We ran r2SCAN on a dilute P solute in OsSi2 in C2/m and found that its ΔH_sol(P) is 0.24 eV, its solution energy of P at the solubility limit is 0.74 eV, its change in crystal volume on incorporating a single phosphorus impurity is -0.9 Å3 and its change in heat of solution ΔH_sol on going from the elemental reference to saturation is 0.50 eV.